Computed values

Compound	Symmetry	Functional	Remark	E_form [eV/atom]
RhCu3Al6	P3m1, #156	mBEEF	-	-0.50
SrCuGe	P6_3/mmc, #194	GGA-PBEsol	-	-0.42
ScCuGa2	Cmcm, #63	r²SCAN	-	-0.53
NbMo3	Immm, #71	MACE-MPA-0 (machine-learned potential)	-	-0.08
Pd3Co4Ni	Pm, #6	MACE-MPA-0 (machine-learned potential)	-	0.05
Ti5N4	R-3m, #166	GGA-PBEsol	-	-1.78
CdOsH6	R-3, #148	r²SCAN	-	0.56
Sc5Pt4Ga	P4/mmm, #123	AM05	doubtful: it includes the strain energy of another functional's geometry	-1.05
Ba2WAlO6	Fm-3m, #225	r²SCAN	-	-2.95
Ni9ZnBi2	P4/mmm	r2SCAN-L	-	0.08
Cu4Hg2SnGeS8	Amm2, #38	r²SCAN	doubtful: it includes the strain energy of another functional's geometry	-0.38
Ga5B3N7As	P3m1, #156	MACE-MPA-0 (machine-learned potential)	doubtful: it includes the strain energy of another functional's geometry	-0.30
ordered AlSe0.5S0.5	Cm, #8	rev-vdW-DF2	-	-0.82
TlHgF3	Pm-3m, #221	MS1	-	-1.44
HfIrSi	Pnma, #62	r²SCAN	-	-1.16
BiOF	P3m1, #156	PBEsol+D3(BJ)	-	-1.59
Ti2MoPd	P4/mmm, #123	MS1	-	-0.47
CoPtAs	P4/nmm, #129	RPA@r2SCAN	-	-0.16
TiNbO4	I-4m2	SCAN	doubtful: it includes the strain energy of another functional's geometry	-3.10
Ba3Al3CdAu4	Cm, #8	r²SCAN	-	-0.61
MnCr2B4	Immm, #71	GGA-PBEsol	-	-0.46
ordered In0.8Ga0.2N	I-4, #82	SevenNet-l3i5+D3(BJ) (machine-learned potential)	-	-0.13
B5PBi2Sb2	I-4m2, #119	SCAN	doubtful: it includes the strain energy of another functional's geometry	0.53
TiTa2W4	C2/m, #12	r²SCAN	-	-0.04